{"compound": "gaseous GeCl3", "system": "name: trichlorogermyl radical", "method": "ωB97M-V without VV10//ωB97X-D3(BJ)", "dipole moment [D]": 1.25}
{"compound": "gaseous MoO2(OEt)2", "method": "PBE0-D3(BJ)", "dipole moment [D]": 4.00, "HOMO level [eV]": -8.61, "calculated HOMO-LUMO energy gap [eV]": 6.84, "zero point energy [kJ/mol]": 386.9, "standard molar entropy at 298 K [J/(mol K)]": 462, "harmonic frequency of the strongest IR band [cm-1]": 1124}
{"compound": "pair of neutral B and Ar atoms in vacuum", "system": "lowest state found, positive when the dipole vector (− to +) points toward Ar", "method": "scalar-relativistic r²SCAN", "net electric dipole at a pair distance of 2.2 Å [D]": 2.07, "net electric dipole at a pair distance of 2.4 Å [D]": 1.43, "net electric dipole at a pair distance of 2.6 Å [D]": 0.95, "net electric dipole at a pair distance of 2.8 Å [D]": 0.62, "net electric dipole at a pair distance of 3 Å [D]": 0.40}
{"compound": "gaseous TiCl(NMe2)", "system": "name: chloro(dimethylamido)titanium", "method": "ωB97M-V without VV10//ωB97X-D3(BJ)", "dipole moment [D]": 4.49}
{"compound": "gaseous BCl2(NH2)", "system": "name: aminodichloroborane", "method": "ωB97M-V without VV10//ωB97X-D3(BJ)", "dipole moment [D]": 2.72}
{"compound": "an isolated pair of neutral Ar and Zn atoms", "system": "lowest electronic state found, positive if the Zn end is positive", "method": "scalar-relativistic r²SCAN", "net electric dipole at a pair distance of 1.1 Å [D]": -3.65, "net electric dipole at a pair distance of 1.2 Å [D]": -4.13, "net electric dipole at a pair distance of 1.3 Å [D]": -4.45, "net electric dipole at a pair distance of 1.4 Å [D]": -4.63, "net electric dipole at a pair distance of 1.5 Å [D]": -4.68, "net electric dipole at a pair distance of 1.6 Å [D]": -4.61}
{"compound": "gaseous Fe(O2CH)2", "system": "name: bis(formato)iron", "method": "ωB97M-V without VV10//ωB97X-D3(BJ)", "dipole moment [D]": 0.01}
{"compound": "gaseous RhF(CO)2", "system": "name: dicarbonylfluororhodium", "method": "ωB97M-V without VV10//ωB97X-D3(BJ)", "dipole moment [D]": 3.01}